DFT results

[LAK on r²SCAN geometries] amorphous In-Zn-O with In:Zn = 2:1, O atom (bonded to 4 In at 2.16 to 2.37 Å), non-defective cell, melt-quench realization 2 (remark: such values missed their lab check; a learned potential made the glass): C_Q (e²qQ/h) of ¹⁷O = -2.37 MHz
[LAK on r²SCAN geometries] underdense amorphous InGaZnO4 of density 5.53 g/cm³, O atom (bonded to 1 In, 1 Ga and 1 Zn; 3.83 Å from the defect) at interstitial H (charge -1; as a hydroxyl; nearest metals Ga at 2.6 Å, Ga at 2.7 Å, Zn at 2.8 Å, In at 2.9 Å and In at 3.0 Å) (remark: such values missed their lab check; a learned potential made the glass; metals trap two of the electrons, and in HSE06 such forms are almost never as stable as charge +1; includes a lasting rearrangement of the glass): C_Q (e²qQ/h) of ¹⁷O = 4.42 MHz
[DFT (r2SCAN)] In-Ga-Zn oxide (amorphous, 2:2:1 metal atomic ratio), O atom (bonded to 1 In, 1 Ga and 1 Zn; 3.97 Å from the defect) at interstitial H (charge -1; as H on metal; nearest metals In at 2.0 Å, Ga at 2.1 Å, In at 2.2 Å, Ga at 2.6 Å and Ga at 3.0 Å) (remark: such values missed their lab check; a learned potential made the glass; usually not the lowest form at this charge): C_Q (e²qQ/h) of ¹⁷O = 4.72 MHz, asymmetry parameter of the nuclear quadrupole interaction = 0.29
[r²SCAN with semicore states] In-Ga-Zn oxide (amorphous, 1:1:2 metal atomic ratio), O atom (bonded to 2 Ga and 2 Zn at 1.87 to 2.07 Å), non-defective cell, melt-quench realization 6 (remark: such values missed their lab check; a learned potential made the glass): C_Q (e²qQ/h) of ¹⁷O = -3.50 MHz
[HSE06 on r²SCAN geometries] amorphous Ga-Zn oxide (Ga:Zn = 2:1), O atom (bonded to 2 Ga and 1 Zn at 1.84 to 1.93 Å), defect-free, quenched sample 1 (remark: such values missed their lab check; a learned potential made the glass): C_Q (e²qQ/h) of ¹⁷O = 5.60 MHz
[LAK on r²SCAN geometries] In-Ga-Zn oxide (amorphous, 5:1:3 metal atomic ratio), O atom (bonded to 1 In, 1 Ga and 1 Zn; 2.71 Å from the defect) at interstitial H (charge -1; as H on metal; nearest metals Zn at 1.7 Å, In at 1.8 Å, Zn at 2.6 Å, Zn at 3.1 Å and Ga at 3.2 Å) (remark: such values missed their lab check; a learned potential made the glass; usually not the lowest form at this charge): C_Q (e²qQ/h) of ¹⁷O = 3.46 MHz
[LAK on r²SCAN geometries] amorphous In-Ga-O with In:Ga = 1:1, O atom (bonded to 2 In and 1 Ga; to 1 In and 2 Ga without the defect; 3.83 Å from the defect) at an O vacancy (charge 0; the missing O was bonded to 1 In and 2 Ga; nearest metals Ga at 1.7 Å, Ga at 1.7 Å, In at 2.5 Å, In at 2.9 Å and Ga at 3.2 Å) (remark: such values missed their lab check; a learned potential made the glass): C_Q (e²qQ/h) of ¹⁷O = 4.17 MHz
[LAK on r²SCAN geometries] amorphous In-Ga-Zn oxide (In:Ga:Zn = 2:3:1), O atom (bonded to 3 Ga; 2.36 Å from the defect) at an O vacancy (charge 0; the missing O was bonded to 1 In and 3 Ga; nearest metals In at 1.8 Å, Ga at 2.0 Å, Ga at 2.3 Å, Ga at 2.3 Å and Zn at 3.5 Å) (remark: such values missed their lab check; a learned potential made the glass): C_Q (e²qQ/h) of ¹⁷O = 5.61 MHz
[r²SCAN with semicore states] In2O3 in the amorphous phase, O atom (bonded to 4 In at 2.15 to 2.26 Å), non-defective cell, melt-quench realization 2 (remark: such values missed their lab check; a learned potential made the glass): C_Q (e²qQ/h) of ¹⁷O = -2.56 MHz
[DFT (r2SCAN)] In-Ga-Zn oxide (amorphous, 5:1:6 metal atomic ratio), O atom (bonded to 2 In, 1 Ga and 1 Zn; 2.87 Å from the defect) at an O vacancy holding one H (charge +1; as H on metal; the missing O was bonded to 1 In, 1 Ga and 1 Zn; nearest metals Zn at 1.8 Å, Ga at 2.0 Å, In at 2.7 Å, Zn at 3.3 Å and Zn at 3.4 Å) (remark: such values missed their lab check; a learned potential made the glass): C_Q (e²qQ/h) of ¹⁷O = 2.70 MHz, asymmetry parameter of the nuclear quadrupole interaction = 0.84
[r²SCAN with semicore states] amorphous In-Zn-O with In:Zn = 1:1, O atom (bonded to 3 In and 1 Zn at 2.04 to 2.34 Å), non-defective cell, melt-quench realization 1 (remark: such values missed their lab check; a learned potential made the glass): C_Q (e²qQ/h) of ¹⁷O = 3.94 MHz
[HSE06 on r²SCAN geometries] In-Ga-Zn oxide (amorphous, 3:2:1 metal atomic ratio), O atom (bonded to 3 In and 1 Ga; 3.80 Å from the defect) at interstitial H (charge -1; as a hydroxyl; nearest metals Ga at 2.3 Å, Zn at 2.5 Å, Ga at 2.6 Å, In at 2.8 Å and In at 2.8 Å) (remark: such values missed their lab check; a learned potential made the glass; metals trap two of the electrons, and in HSE06 such forms are almost never as stable as charge +1; includes a lasting rearrangement of the glass): C_Q (e²qQ/h) of ¹⁷O = 2.34 MHz
[DFT (r2SCAN)] amorphous In-Ga-Zn oxide (In:Ga:Zn = 1:1:4), O atom (bonded to 2 In and 2 Zn; 2.88 Å from the defect) at an O vacancy (charge 0; the missing O was bonded to 1 In, 1 Ga and 1 Zn; nearest metals In at 1.1 Å, Zn at 1.8 Å, Ga at 2.9 Å, Zn at 3.1 Å and Zn at 3.3 Å) (remark: such values missed their lab check; a learned potential made the glass): C_Q (e²qQ/h) of ¹⁷O = 3.57 MHz, asymmetry parameter of the nuclear quadrupole interaction = 0.14
[LAK on r²SCAN geometries] amorphous In-Ga-Zn oxide (In:Ga:Zn = 1:3:2), O atom (bonded to 2 Ga and 1 Zn; 3.22 Å from the defect) at an O vacancy (charge +2; the missing O was bonded to 3 Ga; nearest metals Ga at 1.7 Å, Ga at 1.9 Å, Zn at 3.1 Å, Zn at 3.3 Å and Ga at 3.4 Å) (remark: such values missed their lab check; a learned potential made the glass; includes a lasting rearrangement of the glass): C_Q (e²qQ/h) of ¹⁷O = 3.67 MHz
[DFT (r2SCAN)] amorphous In-Zn-O with In:Zn = 1:3, O atom (bonded to 4 Zn; 3.87 Å from the defect) at interstitial H (charge +1; as a hydroxyl; nearest metals Zn at 2.5 Å, Zn at 2.5 Å, Zn at 2.5 Å, Zn at 2.6 Å and Zn at 2.7 Å) (remark: such values missed their lab check; a learned potential made the glass): C_Q (e²qQ/h) of ¹⁷O = 3.99 MHz, asymmetry parameter of the nuclear quadrupole interaction = 0.04
[HSE06 on r²SCAN geometries] In-Ga-Zn oxide (amorphous, 2:1:2 metal atomic ratio), O atom (bonded to 3 In and 1 Ga; 3.28 Å from the defect) at an O vacancy holding one H (charge +1; as H on metal; the missing O was bonded to 1 In, 1 Ga and 2 Zn; nearest metals Zn at 2.0 Å, Zn at 2.0 Å, Ga at 2.2 Å, In at 2.9 Å and Zn at 3.1 Å) (remark: such values missed their lab check; a learned potential made the glass; includes a lasting rearrangement of the glass): C_Q (e²qQ/h) of ¹⁷O = 3.08 MHz